Simulation summary

MnPt5 (space group P2/m) was studied in PBEsol+DMFT, where its highest long-lived on-site d-electron moment in the paramagnetic (PM) phase equals 3.987 Bohr magnetons and its largest instantaneous d-shell magnetic moment equals 4.087 Bohr magnetons.

Within PBEsol+DMFT, BaFeRhP2 (space group I-4m2) is found to have a highest long-lived on-site d-electron moment in the paramagnetic (PM) phase of 0.208 Bohr magnetons, a largest instantaneous d-shell magnetic moment of 1.754 Bohr magnetons and a quasiparticle mass enhancement of 1.215.